Simulation summary

## AlN, Hf–Zr defect pair ($\mathrm{Hf_{Al}}$–$\mathrm{Zr_{Al}}$), charge +1, spin 1/2, about C1 symmetry, nucleus: Al with 4 N at 1.87 to 1.91 Å, 3.09 Å from the atom with the most spin
r²SCAN on HSE06 geometries results
quadrupole coupling eQVzz/h of ²⁷Al: -3.30 MHz
net spin on the atom (in its Voronoi cell): 0.066 electrons